Simulation summary

We ran PBE0-D3(BJ)//ωB97X-D3(BJ) on the gas-phase dissociative ionization e⁻ + Ru(O)H2 → Ru(O)H + H⁺ + 2 e⁻ (remark: not checked against measurements) and found that its thermodynamic energy threshold E_thr at 0 K is 16.29 eV.

When the gas-phase dissociative ionization e⁻ + FeCpH → FeCp⁺ + H + 2 e⁻ is calculated with B2GP-PLYP-D3(BJ)//ωB97X-D3(BJ) (remark: not checked against measurements), the thermodynamic energy threshold E_thr at 0 K is 9.72 eV.

When the electron-induced dipolar dissociation of gaseous MoO(NH2)2 into MoO(NH2)⁺ and NH2⁻ is calculated with B2GP-PLYP-D3(BJ)//ωB97X-D3(BJ) (remark: not checked against measurements; a ground state's spin is unsure), the thermodynamic energy threshold E_thr at 0 K is 10.61 eV.

We ran ωB97M-V//ωB97X-D3(BJ) on the gas-phase dissociative ionization e⁻ + IrCp(PMe3) → Ir(PMe3)⁺ + Cp + 2 e⁻ (remark: not checked against measurements) and found that its thermodynamic energy threshold E_thr at 0 K is 9.75 eV.

We ran PBE0-D3(BJ)//ωB97X-D3(BJ) on the gas-phase ion-pair formation e⁻ + SiMe(NMe2)3 → Si(NMe2)3⁺ + CH3⁻ + e⁻ (remark: not checked against measurements) and found that its thermodynamic energy threshold E_thr at 0 K is 8.83 eV.

When the gas-phase dissociative electron attachment e⁻ + GeMeCl2 → GeCl2⁻ + CH3 is calculated with r2SCAN-D4//ωB97X-D3(BJ) (remark: not checked against measurements), the thermodynamic energy threshold E_thr at 0 K is -0.29 eV.

When the gas-phase ion-pair formation e⁻ + CoCp(C2H4) → CoCp⁻ + C2H4⁺ + e⁻ is calculated with PBE0-D3(BJ)//ωB97X-D3(BJ) (remark: not checked against measurements; a structure keeps a stray imaginary mode), the thermodynamic energy threshold E_thr at 0 K is 11.30 eV.

When dissociative electron attachment to gas-phase CuCl(OH) producing CuCl⁻ and OH is calculated with B2GP-PLYP-D3(BJ)//ωB97X-D3(BJ) (remark: not checked against measurements; the double hybrid and the other functionals disagree), the thermodynamic energy threshold E_thr at 0 K is 0.50 eV.

When the O⁻ + ReO2⁺ ion-pair channel of gas-phase ReO3 under electron impact is calculated with CCSD(T)//ωB97X-D3(BJ) (remark: not checked against measurements; some of this molecule's thresholds have a large triples correction; a ground state's spin is unsure), the thermodynamic energy threshold E_thr at 0 K is 14.30 eV.

We ran ωB97M-V//ωB97X-D3(BJ) on Cl⁻ production by DEA to gas-phase BCl2(NSi2H6) with BCl(NSi2H6) as the neutral fragment (remark: not checked against measurements) and found that its thermodynamic energy threshold E_thr at 0 K is 1.64 eV.

When the gas-phase electron-impact dissociative ionization Al(NH3) + e⁻ → Al⁺ + NH3 + 2e⁻ is calculated with PBE0-D3(BJ)//ωB97X-D3(BJ) (remark: not checked against measurements; a structure keeps a stray imaginary mode), the thermodynamic energy threshold E_thr at 0 K is 6.66 eV.

When the gas-phase dissociative electron attachment e⁻ + Et2O → CH3CH2OCH2CH2⁻ (as loosely held pieces) + H (parent molecule: diethyl ether) is calculated with r2SCAN-D4//ωB97X-D3(BJ) (remark: not checked against measurements), the thermodynamic energy threshold E_thr at 0 K is 3.11 eV.